Simulation summary

[RPBE ΔSCF on r2SCAN+rVV10 geometries] clean Ru(0001), C atom (bonded to 2 H, C and Si) of intact adsorbed Si(nPr)Cl3, coverage 0.99 per nm² (remark: its lab check passed, but had no case like this; at best metastable, as a reacted form is lower): core-level C 1s binding energy (from the Fermi level, calibrated to one measured line) = 284.57 eV
[r2SCAN+rVV10] fluorinated wurtzite ZnO(10-10), with 11.9 F per nm², surface O atom (bonded to 2 Zn, and to Mo of the adsorbate; 1.7 Å below the adsorbate-free surface's top heavy atom) beside reacted MoO2Cl2 (split into ClMoO2 (on F, O and Zn) and Cl (on Zn)), coverage 0.75 per nm² (remark: the surface is metastable, as it has a lower form; other products may be lower): bond length O-Zn = 1.99 Å, bond length O-Mo (to the adsorbate) = 1.90 Å
[PBEsol on HSE06 geometries] InGaZnO4 in No. 10, silicon dopant on a gallium site paired with the zinc vacancy, Ga and Zn ordered in rows, charge 0, spin 1/2, about C1 symmetry, nucleus: Zn with 4 O at 1.97 to 1.99 Å, 1.99 Å from the atom with the most spin (remark: this charge is never the stable one; the isotropic part lacks core polarization): isotropic ⁶⁷Zn hyperfine coupling a = -14.8 MHz, axial ⁶⁷Zn hyperfine coupling b (A∥ = a + 2b) = -1.63 MHz
[ωB97M-V//r2SCAN+rVV10] amorphous Si3N4 with 4.3 NH2 and 4.3 NH per nm², reaction N-H* + butanal → N-(butanal·H)*, 1.16 nm² cell (remark: r2SCAN+rVV10 missed its lab check on barriers; its edge-sharing tetrahedra may be unusually reactive; one patch of a glass that a learned potential made; the slab has a lower form): activation barrier (from the adsorbed state) = 0.92 eV, transition-state energy (relative to the separated reactants) = 0.17 eV
[PBEsol on HSE06 geometries] m-HfO2, titanium dopant on a hafnium site, charge -2, spin 1, about C1 symmetry, nucleus: O with 3 Hf at 2.09 to 2.18 Å and 1 Ti at 2.29 Å, 2.29 Å from the atom with the most spin: isotropic ¹⁷O hyperfine coupling a = 2.02 MHz, axial ¹⁷O hyperfine coupling b (A∥ = a + 2b) = 0.61 MHz, quadrupole coupling eQVzz/h of ¹⁷O = -0.83 MHz, net spin on the atom (in its Voronoi cell) = 0.030 electrons
[r2SCAN+rVV10//rev-vdW-DF2] the reaction SiHN(CH3)2* → N(CH3)2* + SiH* on W(110) (remark: not checked against measurements): reaction energy (each species adsorbed separately) = -0.50 eV
[PBEsol ΔSCF on r2SCAN geometries] zinc-blende Si0.5Ge0.5, interstitial copper, an ordered alloy, charge +1, atom: Si with 4 Ge at 2.40 to 2.44 Å and 1 Cu at 2.46 Å, 2.5 Å from the defect (remark: such values missed their lab check; one k-point can split like atoms by about 0.3 eV; the frozen core may make Si's shifts 10 to 20% too large): core-level Si 2p binding-energy shift (relative to the perfect crystal) = 0.37 eV
[transition-state theory on rev-vdW-DF2//r2SCAN+rVV10] amorphous Al2O3 with 7.2 OH per nm², dicarbonyl(methylcyclopentadienyl)(nitrosyl)molybdenum adsorbed on a full inhibitor layer of acetylacetone (enol) (bound by Hacac + OH* → C5H7O2* + H2O; 3.6 per nm²), less one molecule per cell,, 1.11 nm² cell (remark: not checked against measurements; one patch of a glass that a learned potential made; the slab has a lower form; with estimated vibrations): log10 of the rate constant of molecular desorption in s⁻¹ (150 °C) = 12.3